tetragonal CaLa4Mg5(101) surface [P4/mmm, tetragonal], 15.4 Å slab by SOGGA (remark: doubtful: it includes the strain energy of another functional's geometry) -> γ_surf 0.95 J m⁻²
trigonal I2Mg2Se [P-3m1, trigonal], freestanding sheet, 1L by SCAN+rVV10 -> cleavage energy 0.18 J m⁻²
hexagonal FeMn3Sc2 [P63/mmc, hexagonal] by HSE06 -> average DOS within approximately ±0.4 eV of the Fermi level 0.618 states/eV per atom, near-EF spin polarization -24.63 %, highest spin moment of any atom 2.648 μB
tetragonal AlO6TaZr(100) surface [P42nm, tetragonal], 4.7 Å slab by r2SCAN -> ionisation energy 7.91 eV